Simulation summary

Calculations on the reaction Ga-O + H2O → Ga-OH + H-O of one molecule with one Ga-O bond in Ga2O3 glass (at one 1.82 Å bond picked as typical, with the attacked Ga bonded to 4 O, and the leaving O to 3 Ga at angles of 119° and 133° to the bond, with the molecule beside it, before it reacts) with r²SCAN+rVV10 (remark: a learned potential made the glass; other bonds change too) yield a Bader charge of the attacked Ga of 1.97 e, a Bader charge of the leaving O of -1.30 e, a Bader charge of the molecule's O of -1.33 e and a Bader charge of the transferred H of 0.65 e.
Calculations on the reaction Ga-O + H2 → Ga-H + H-O of one molecule with one Ga-O bond in InGaZnO4 glass (at one 1.89 Å bond picked for a low transition state, with the attacked Ga bonded to 5 O, and the leaving O to 2 Ga and 1 Zn at angles of 96° and 149° to the bond, before the molecule comes) with r²SCAN+rVV10 (remark: a learned potential made the glass) yield a Bader charge of the attacked Ga of 1.93 e and a Bader charge of the leaving O of -1.28 e.